{"compound": "diamond-cubic Ge", "space_group": "Fd-3m", "system": "Al on Ge's site, with the pure elements as reservoirs", "method": "rev-vdW-DF2 with HSE06 band edges", "remark": "an unsure finite-size correction; not checked against measurements", "formation energy with the Fermi level at midgap [eV]": -0.04, "favoured charge state with the Fermi energy at the middle of the band gap [e]": -1}
{"compound": "perovskite SrTiO3:La,Al (1 La_Sr + 1 Al_Ti per 4 f.u.)", "system": "lowest arrangement found, (110) film at 0% biaxial strain, space group P1", "method": "DD-PBE0 on r2SCAN+rVV10 geometries", "remark": "not checked against measurements; for one orientation of the dopants; its symmetry isn't settled", "theoretical Eg [eV]": 3.6}
{"compound": "electron-impact cracking of SiHCl2 gas to SiCl2⁺ + H + 2e⁻", "method": "B2GP-PLYP-D3(BJ)//ωB97X-D3(BJ)", "remark": "not checked against measurements", "thermochemical threshold at 0 K [eV]": 11.49}
{"compound": "freestanding polar orthorhombic (Pmn2_1) HfO2 (011) slab with 5 cation layers", "system": "indexed on a 3.4 × 5.1 × 3.8 Å cell, at +1.5% biaxial strain, bare", "method": "r2SCAN+rVV10", "remark": "the same calculation in HSE06 missed its lab check; the k-mesh can miss a band edge", "IE from the bulk valence band edge (P⁺ face) [eV]": 7.64, "ionisation potential from the bulk valence band maximum at the negatively polarised face [eV]": 7.64}
{"compound": "gaseous Si(O)Me", "system": "name: methyloxosilicon", "method": "ωB97M-V//ωB97X-D3(BJ)", "remark": "not checked against measurements", "ionisation energy (vertical) [eV]": 8.90, "adiabatic IP [eV]": 8.09, "EA (vertical) [eV]": 1.63, "adiabatic electron affinity [eV]": 1.92, "VDE of the anion [eV]": 2.04}
{"compound": "Si(100)-(2×1) passivated with one F per dimer atom (two per dimer)", "system": "etch step (*Si)GeF3 + F2(g) → *SiF + GeF4(g) (F2 breaking the last Ge-Si back bond; once the site has reacted with 2 F2; Ge in place of the reacting Si atom), 1.18 nm² cell", "method": "ωB97M-V//r2SCAN+rVV10", "remark": "not checked against measurements", "E_ads before reaction (negative = bound) [eV]": -0.09, "ΔE_rxn (separated reactants → separated products) [eV]": -6.20}
{"compound": "Ti5Si3", "space_group": "P63/mcm, hexagonal", "system": "W diffusion by exchange with a vacancy, on Ti's site, paired with a vacancy of Ti, rich limits set by the pure elements or spontaneous vacancies, ignoring other compounds", "method": "RPBE on r2SCAN geometries", "remark": "the same calculation in r2SCAN missed its lab check; diffusion in real samples may be far faster", "activation energy of diffusion with equilibrium vacancies, Ti-rich [eV]": 5.53, "activation energy of diffusion with equilibrium vacancies, Si-rich [eV]": 4.33}
{"compound": "gaseous GeMeF", "system": "name: fluoro(methyl)germanium", "method": "ωB97M-V without VV10//ωB97X-D3(BJ)", "remark": "not checked against measurements", "mean static electronic polarisability [Å^3]": 6.90}
{"compound": "Al0.75Sc0.25N with 12.5% cation-site Ti doping compensated by 4.17% cation-site vacancies in the layered-hexagonal (h-BN-type) phase, layers held planar", "system": "stress-free, one quasi-random Al28Sc12Ti6N48 cell", "method": "r2SCAN+rVV10", "effective coordination number around Al": 4.5, "mean bond length around Al [angstrom]": 1.962, "effective coordination number around Ti": 4.6, "mean bond length around Ti [angstrom]": 1.977, "effective coordination number around Sc": 4.8, "mean bond length around Sc [angstrom]": 2.105}
{"compound": "amorphous In-Ga-Zn oxide (In:Ga:Zn = 5:1:6)", "system": "Zn atom (bonded to 4 O; 3.95 Å from the defect) at an O vacancy (charge 0; the missing O was bonded to 2 In, 1 Ga and 1 Zn; nearest metals Ga at 1.6 Å, In at 1.8 Å, Zn at 2.3 Å, In at 2.7 Å and In at 3.5 Å)", "method": "HSE06 on r2SCAN geometries", "remark": "such values missed their lab check; a learned potential made the glass", "⁶⁷Zn quadrupolar coupling constant C_Q [MHz]": -22.0}
{"compound": "dissociation of adsorbed Mo(NH3)(OH) into adsorbed MoO(NH3) and H on Mo/N-terminated β-Mo2N(001)", "method": "r2SCAN+rVV10//rev-vdW-DF2", "remark": "this method puts whole depositions too far uphill", "ΔrE for separately adsorbed species [eV]": -0.68}
{"compound": "bare (001) surface of C54-TiSi2", "system": "N atom (in H7NSi3; bonded to 3 Si, and to Ti of the surface) of reacted trisilylamine (split into H8NSi3 (on Si and Ti) and H (on Si and Ti)), coverage 0.64 per nm²", "method": "PBEsol ΔSCF on r2SCAN+rVV10 geometries", "remark": "its lab check passed, but had no case like this; the thin slab distorts; the surface is metastable, as it has a lower form; other products may be lower", "Fermi-referenced N 1s XPS binding energy calibrated to a single measured peak [eV]": 397.88}
{"compound": "gas-phase dissociation BiMe → Bi + CH3", "method": "ωB97M-V//ωB97X-D3(BJ)", "remark": "not checked against measurements", "bond dissociation energy (BDE) at 0 K [eV]": 1.82}
{"compound": "pre-reaction complex for the gas-phase abstraction reaction MoF5 + CH3 → MoF4 + CH3F", "system": "triplet", "method": "ωB97X-D3(BJ)", "d(Mo–F) for the bond broken by the reaction [angstrom]": 1.81, "molybdenum-fluorine bond order from Mayer analysis for the bond that the reaction breaks": 0.95, "C-F bond distance (bond that forms during the reaction) [angstrom]": 2.82, "Mayer bond order (MBO) of the C–F bond created during the reaction": 0.00}
{"compound": "K3Au5Tl", "space_group": "Imma, orthorhombic", "system": "r2SCAN structure, axes a < c < b", "method": "HSE06", "Fermi velocity averaged over the Fermi surface [×10⁵ m/s]": 5.86}
{"compound": "AlN(10-10), with one NH2 on each top Al and one H on each top N, after adsorbing 4.3 HF per nm²", "system": "0.93 nm² cell", "method": "rev-vdW-DF2//r2SCAN+rVV10", "vacuum-level shift ΔE_vac from the unmodified surface, with the slab-interior potential as reference [eV]": -0.31}
{"compound": "ZrN", "space_group": "Fm-3m, cubic", "system": "random substitution of nitrogen by hydrogen, 5.8 per 100 lattice sites, or 12% of the N sites", "method": "LDA on PBEsol geometries", "DOS at EF [states/(eV atom)]": 0.33}
{"compound": "clean (110) facet of W", "system": "bis(diethylamino)silane adsorbed on a full inhibitor layer of aniline (bound by aniline → C6H6N* + ½ H2; 2.0 per nm²), less one molecule per cell,, 1.48 nm² cell, gas at 10 Pa", "method": "transition-state theory on rev-vdW-DF2//r2SCAN+rVV10", "remark": "not checked against measurements; with estimated vibrations", "log10(θ) at adsorption-desorption equilibrium for the intact molecule, 250 °C, reactions ignored": 0.0}
{"compound": "pseudomorphic Zr on single-layer WS2", "system": "3 monolayers", "method": "r2SCAN+rVV10", "electron work function [eV]": 4.16, "shortest interfacial bond length to substrate S [angstrom]": 2.60, "magnitude of the Hirshfeld spin moment per top-layer atom [μ_B]": 0.83, "εd − EF (top layer) [eV]": 1.47}
{"compound": "sphalerite-type AlN with La occupying 8.33% of the cation sublattice", "system": "stress-free, one quasi-random Al44La4N48 cell", "method": "r2SCAN+rVV10", "remark": "not checked against measurements", "energy above the wurtzite phase [meV per formula unit]": 43.4}
{"compound": "amorphous phase of SrTiO3", "system": "reaction Ti-O + H2O → Ti-OH + H-O of one molecule with one Ti-O bond, at one 1.8 Å bond picked for a low transition state, with the attacked Ti bonded to 5 O, and the leaving O to 1 Ti and 3 Sr at angles of 100°, 100° and 106° to the bond", "method": "transition-state theory on r2SCAN+rVV10", "remark": "not checked against measurements; a learned potential made the glass; other bonds change too; may be several orders of magnitude too high; the search is unsure in glasses with a metal; includes the molecule's move from another atom, where it may react more easily; rough, as the saddle's unstable mode wasn't resolved; the attacked bond doesn't fully break; a higher saddle may lie on the way; no tunnelling or back reaction", "log10 of the first-order rate constant in s⁻¹ at 25 °C for a molecule adjacent to the bond": 8.0}
{"compound": "polar orthorhombic (Pca21) ZrO2 with Zn on 3.12% of the cation sites and compensating vacancies on 1.56% of the O sites", "system": "(111) film at +2% biaxial strain, one quasi-random Zr31ZnO63 cell", "method": "PBEsol", "remark": "not checked against measurements", "lattice constant a [angstrom]": 5.304, "unit-cell edge b [angstrom]": 5.090, "lattice parameter c [angstrom]": 5.109}
{"compound": "amorphous InGaZnO_x (In/Ga/Zn molar ratio 4/2/3)", "system": "O atom (bonded to 3 In and 1 Zn; to 2 In and 1 Zn without the defect; 2.94 Å from the defect) at an O vacancy holding one H (charge +1; as H on metal; the missing O was bonded to 3 In and 1 Zn; nearest metals In at 1.9 Å, Zn at 2.0 Å, In at 2.5 Å, In at 3.1 Å and Zn at 3.5 Å)", "method": "r2SCAN", "remark": "not checked against measurements; a learned potential made the glass; without the cell's charged background, about 0.2 eV higher per unit of positive charge; with the core hole its sign may differ", "initial-state chemical shift of the O 1s binding energy from its mean in the defect-free film [eV]": 0.41, "O 1s binding energy shift in the initial-state approximation, relative to the same atom without the defect [eV]": 0.55}
{"compound": "Ru", "space_group": "P63/mmc", "system": "randomly placed Al atoms on Ru sites, 12.0 per 100 lattice sites", "method": "PBEsol", "minimum interatomic distance r_min for Al-Al pairs [angstrom]": 2.67, "minimum Al–Ru nearest-neighbor distance [angstrom]": 2.59, "minimum interatomic distance r_min for Ru-Ru pairs [angstrom]": 2.54}
{"compound": "gaseous AlCl2(dmae)", "system": "name: dichloro(2-dimethylaminoethoxo)aluminium", "method": "ωB97M-V//ωB97X-D3(BJ)", "energy of the relaxed cation relative to the cation at the neutral geometry [eV]": -0.58}
{"compound": "the reaction SiBrI2* → SiBrI* + I* on Si-terminated tetragonal WSi2(112)", "method": "harmonic transition-state theory on rev-vdW-DF2", "remark": "this method missed its lab check on barriers", "log10 of the forward rate constant in s⁻¹ at 200 °C": 12.0, "log10 of the forward rate constant in s⁻¹ at 300 °C": 12.1, "log10 of the forward rate constant in s⁻¹ at 400 °C": 12.1, "log10 kb (s⁻¹ per site, unit coverages) at 300 °C": 7.7}
{"compound": "Σ83 (119)[1-10] symmetric tilt grain boundary in fluorite NiSi2", "method": "r2SCAN", "minimum Ni-Ni internuclear distance [angstrom]": 2.36, "smallest distance between an nickel atom and any silicon atom [angstrom]": 2.22, "minimum Si-Si internuclear distance [angstrom]": 2.32}
{"compound": "sphalerite-type GaN with 4.17% Zn occupancy of the cation sites and 4.17% O occupancy of the anion sites", "system": "stress-free, one quasi-random Ga46Zn2N46O2 cell", "method": "PBEsol", "remark": "not checked against measurements", "energy above the wurtzite phase [meV per formula unit]": 11.1}
{"compound": "β-Si3N4", "space_group": "P63/m", "system": "interstitial Si, charge +3, spin 1/2, about Cs symmetry, nucleus: Si with 3 N at 1.74 to 1.93 Å and 1 Si at 2.46 Å, part of the defect and with the most spin", "method": "PBEsol on HSE06 geometries", "Voronoi atomic spin population ρ [electrons]": 0.528}
{"compound": "single Ir adatom on bare Ti-terminated TiN(111)", "method": "transition-state theory on RPBE with rev-vdW-DF2's prefactor", "remark": "the same calculation in r2SCAN+rVV10 missed its lab check on barriers; the program warned about an electronic state; the slab's magnetism may be an artefact", "k_hop per path along the easiest direction (T = 25 °C) [s⁻¹]": 1.4e+07, "k_hop per path along the easiest direction (T = 100 °C) [s⁻¹]": 1.4e+08, "k_hop per path along the easiest direction (T = 250 °C) [s⁻¹]": 2.1e+09, "k_hop per path along the easiest direction (T = 400 °C) [s⁻¹]": 9.2e+09}
{"compound": "reaction CoCp(CO)2(g) + AlI3(g) + 5/2 H2(g) → CoAl(s) + CH3CHCH2(g) + C2H4(g) + 2 CO(g) + 3/2 I2(g)", "method": "ωB97M-V with measured sublimation enthalpies and rev-vdW-DF2's formation energy of the solid", "remark": "this method missed its lab check", "heat of reaction at 298 K (ΔH) [eV]": 1.05}
{"compound": "gas-phase dissociative ionization e⁻ + GeMeF2 → GeF2 + CH3⁺ + 2 e⁻", "method": "PBE0-D3(BJ)//ωB97X-D3(BJ)", "remark": "not checked against measurements", "thermochemical threshold at 0 K [eV]": 11.07}